DFT results

compound	case	method	remark	free-surface segregation energy from a substitutional site in bulk Mo (negative if bound) (solute left where the cleavage finds it) [eV]
beryllium solute at the Σ3[1-10](112) symmetrical tilt grain boundary in body-centered cubic molybdenum	solute coverage of one atom per 0.73 nm²	r2SCAN	not checked against measurements	-0.96